Simulation summary

We ran DD-PBE0 on HSE06 geometries on the In-Ni pair (In_Si–Ni_i) in Si (charge 0, spin 1/2, about Cs symmetry, nucleus: Ni with 5 Si at 2.27 to 2.37 Å and 1 In at 2.53 Å, part of the defect and with the most spin) (remark: not checked against measurements) and found that its NQCC of ⁶¹Ni is -6.47 MHz.
We ran DD-PBE0 on HSE06 geometries on Ni on Y's site in cubic Y2O3 [Ia-3] (charge -1, spin 1, on the Y site with 6 O at a mean 2.28 Å, about S6 symmetry, nucleus: Ni with 6 O at 2.24 Å, part of the defect and with the most spin) (remark: not checked against measurements) and found that its NQCC of ⁶¹Ni is -6.88 MHz.